DFT results

Formula	Space group	Case	Theory	Remark	Total magnetization of the cell [μB]	Highest spin moment of any atom [μB]
cubic Gd$_2$Sn$_2$O$_7$	Fd$\bar{3}$m	Ge incorporated on the Sn sublattice, 1 of 8 replaced	DFT (PBEsol)	-	56	6.857
orthorhombic Cd$_8$S$_5$SeTe$_2$	Pmm2	As incorporated on the Te sublattice, 1 of 4 replaced	HLE16	doubtful	0.998	0.334
CrVO4-type AlPO$_4$	-	Ge incorporated on the P sublattice, 1 of 8 replaced	DFT-LDA	-	1.001	0.235
rhombohedral NaBiHf$_2$O$_6$	R3	neutral interstitial H atom, supercell of 40 atoms	HLE17	-	1	0.451
Sn2Ge3SiN8	R3m	neutral Ge vacancy, 28-atom cell	DFT (PBEsol)	-	3.992	0.593
MnS	I-4m2	Fe substituting for Mn, 1 in 16	DFT (PBEsol)	-	1	3.768
trigonal Sn$_3$GeSi$_8$	P3m1	P incorporated on the Si sublattice (site 6 of 8), 1 of 24 replaced	DFT-LDA	doubtful	0.246	0.007
rhombohedral Na$_2$LiScCl$_6$	R3	neutral Na-site vacancy (site 2 of 2), supercell of 40 atoms	HSE06 hybrid DFT	-	1	0.091